r²SCAN gives dicesium lithium hexacyanochromate(III) (Cs2LiCr(CN)6) (space group P21/c, no. 14) an enthalpy of formation of -0.2 eV atom⁻¹.

r²SCAN predicts that HfNbMo (space group I4mm, no. 107) has an average volume per atom of 18 Å^3/atom.

r²SCAN predicts that Mg8Cu2Au (space group C2/m, no. 12) has an absorption cross section per unit volume of a small sphere in water from 400 to 700 nm of 10 μm²/μm³ and an absorption cross section per unit volume of a small sphere in water from 700 to 1350 nm of 2.6 μm²/μm³.

HSE06 gives NaCuO (space group I4/mmm, no. 139) a calculated minimum direct energy gap of 2.81 eV and a calculated band gap with SOC of 2.67 eV.